(012)-oriented HfTiO4 surface in P2_12_12
functional: r2SCAN meta-GGA
E_surf: 1.23 J/m²

Cs2HfTe3 in Cmcm, (100) surface
functional: r2SCAN meta-GGA
E_surf: 0.16 J/m²

(120)-oriented AgCu2SbS4 surface in Pmn2_1
functional: r2SCAN meta-GGA
E_surf: 0.31 J/m²

(01-12)-oriented CdSn2As2 surface in R-3m
functional: r²SCAN+rVV10
E_surf: 0.62 J/m²

(0001)-oriented Sr2PdGa3 surface in P6/mmm
functional: r2SCAN meta-GGA
E_surf: 0.93 J/m²

BaMgScF7 in P21/c, (10-2) surface
functional: r²SCAN+U
E_surf: 0.46 J/m²

(11-1)-oriented AgPS3 surface in C2/m
functional: r²SCAN+rVV10
E_surf: 0.30 J/m²

(103)-oriented Sc2RhGa surface in P4/mmm
functional: r2SCAN meta-GGA
E_surf: 1.47 J/m²

Sc2Ti2O7 in C2/m, (021) surface
functional: r2SCAN meta-GGA
E_surf: 1.12 J/m²

(110)-oriented PtInGe surface in F-43m
functional: r2SCAN meta-GGA
E_surf: 0.94 J/m²

(211)-oriented Ga4GeSb2Te surface in I-42m
functional: r2SCAN meta-GGA
E_surf: 0.65 J/m²

(110)-oriented chalcopyrite BeGeN2 surface
functional: r2SCAN meta-GGA
E_surf: 2.32 J/m²